Calculated properties

formula, system, functional, remark, mean abs(C_Q) for ²H over 9 sites [MHz], smallest ²H NMR quadrupolar coupling magnitude C_Q in a set of 9 sites [MHz], highest absolute value of C_Q(²H) across 9 sites [MHz], 1σ width of the distribution of ²H quadrupolar coupling (C_Q) magnitudes over 9 sites [MHz]
amorphous In-Ga-Zn-O (In:Ga:Zn = 10:1:1), H on metal at an O vacancy holding one H (charge -1; with two electrons trapped on metals), LAK on r2SCAN geometries, "such values missed their lab check, which had only other elements; a learned potential made the glass; most sites may ionize in a larger cell; some sites include a lasting rearrangement of the glass; most sites are probably less stable than at charge +1", 0.054, 0.038, 0.071, 0.012